Calculated properties

## thermal ALD of Ru on Ru(0001) from Ru(CH2CHCHCH2)(PhEt), then chd, doses: 10 Pa for 2 s then 100 Pa for 10 s, with 5 s purges, PhEt: ethylbenzene, chd: 1,3-cyclohexadiene
a mean-field microkinetic model on RPBE//rev-vdW-DF2 (worse than guessing on published processes) results
remark: this model missed its lab check; the precursor already loosens a ligand as it lands; the model has no sink for the precursor's carbon, so any that stays limits growth; no growth of Ru, with solid C favoured; that may be false, as this functional puts deposition too far uphill
net Ru growth per cycle at 100 °C: 0.0059 atoms/nm²

## Ta–O bond cleavage in TaO(OH)2-OTaO(OH)2 (a cluster model of Ta2O5) by HF2⁻ in aqueous solution, 2 additional explicit water molecules, 1 M etchant, alternative to the lowest pathway found, incoming group binds to the metal first
PBE0-D3(BJ)/SMD//B3LYP-D4 results
remark: this method missed its lab check; the vibrations don't confirm a saddle; the metal has fewer neighbors than in many solids, so may react far more easily than its film; the metal may hold too few waters; ωB97M-V's barriers on metals are below measured ones; forms with a further bridge, which can be much lower, were left out
effective activation Gibbs energy at 25 °C (maximum rise above the lowest preceding minimum, reactants included): 65.7 kJ mol⁻¹

## monoclinic HfO2 [P21/c, no. 14], oxygen-site sulfur next to oxygen-site carbon, charge -1, spin 1/2, on the O site with 4 Hf at a mean 2.20 Å and the O site with 3 Hf at a mean 2.08 Å, about C1 symmetry, nucleus: Hf with 6 O at 2.10 to 2.23 Å, 1 C at 2.20 Å and 1 S at 3.02 Å, 2.2 Å from the atom with the most spin
DD-PBE0 on HSE06 geometries results
remark: this charge is never the stable one; the isotropic part lacks core polarization
¹⁷⁷Hf isotropic hyperfine parameter a_iso: -7.26 MHz
axial part (A∥ − A_iso)/2 of the ¹⁷⁷Hf hyperfine tensor: 0.95 MHz

## Si, selenium at a substitutional site next to platinum at a substitutional site, charge +1, spin 1/2, about C1 symmetry, nucleus: Pt with 3 Si at 2.32 to 2.34 Å and 1 Se at 2.52 Å, part of the defect and with the most spin
r2SCAN on HSE06 geometries results
remark: sensitive to the k-mesh
integrated spin magnetization in the atom's Voronoi volume: 0.224 electrons

## gaseous InMe(OMe), name: methoxo(methyl)indium
G0W0@ωB97X-D3(BJ)//ωB97X-D3(BJ) results
remark: not checked against measurements
ionisation energy of occupied level 13, counted from the highest, degenerate levels grouped: 21.1 eV
ionisation energy of occupied level 14, counted from the highest, degenerate levels grouped: 21.9 eV
ionisation energy of occupied level 15, counted from the highest, degenerate levels grouped: 24.2 eV
ionisation energy of occupied level 16, counted from the highest, degenerate levels grouped: 24.5 eV
ionisation energy of occupied level 17, counted from the highest, degenerate levels grouped: 29.3 eV

## a-InGaZnO (In:Ga:Zn = 1:2:1), Zn atom (bonded to 4 O at 2.00 to 2.05 Å), quenched structure 7, no defects
HSE06 on r2SCAN geometries results
remark: such values missed their lab check; a learned potential made the glass
⁶⁷Zn quadrupole coupling C_Q (eQV_zz/h): 10.2 MHz

## a free-standing (010) film of 6 cation layers cut from polar orthorhombic (Pca21) ZrO2, polar axis c, 1×2 cell, bare
PBEsol on r2SCAN+rVV10 geometries results
remark: not checked against measurements; it may have no barrier to the lower form; only metastable
surface energy σ (mean of both faces): 1.70 J m-2
E_rel (reference: bulk monoclinic P21/c): 525.2 meV per cation
unsigned vacuum potential jump ΔV_vac between opposite faces: 0.66 eV

## reaction CNC(CH3)NC* + O* → CNC(CH2)NC* + OH* on the Ni(111) surface
r2SCAN+rVV10//rev-vdW-DF2 results
remark: not checked against measurements
reaction energy E_rxn, non-interacting separate adsorbates: 0.67 eV

## a-InGaZnO4 surface at a coverage of 6.9 OH/nm², band of the Ga-O stretch of OH bonded to Ga and Hf (one mode per cell) at the reacting site after the step O-H* + HfCl4 → O-HfCl3* + HCl, 1.2 nm² per periodic cell
PBEsol results
remark: one small patch, and a learned potential made the glass; the product may have lower forms
average interatomic distance in the bonds that stretch: 1.923 Å

## clean Co(0001), ordered monolayer of the phosphonic acid C6H6F9O3P (R-PO(OH)2 → RPO3H* + ½ H2, R = 1H,1H,2H,2H-perfluorohexyl), grafting density 3.81 molecules/nm², 2 per simulation cell
optB88-vdW on rev-vdW-DF2 geometries results
remark: this kind of calculation missed its lab check; such changes were mostly too negative; noisy by about 0.05 eV
ΔΦ: -0.26 eV

## amorphous In-Ga-Zn oxide (In:Ga:Zn = 4:1:1), O atom (bonded to 3 In and 1 Zn at 2.08 to 2.27 Å), defect-free, quenched sample 5
r2SCAN results
remark: such values missed their lab check; a learned potential made the glass
nuclear quadrupole coupling constant C_Q of ¹⁷O: -2.19 MHz
EFG asymmetry parameter η: 0.38

## Al2O3-covered GaN(0001), N atom (bonded to 4 Ga at 1.90 to 1.95 Å; 3.2 Å from the defect's centre; 1.7 Å into the GaN from the interface at the Ga face (0001) of GaN) at an N vacancy with added O (charge +1; 1.5 Å into the GaN from the interface at the Ga face (0001) of GaN) in a stack
HSE06 ΔSCF results
remark: atoms' shifts narrowly missed their lab check; one small model of the interface; the glass has partly ordered
N 1s chemical shift relative to the same atom in the absence of the defect: 0.52 eV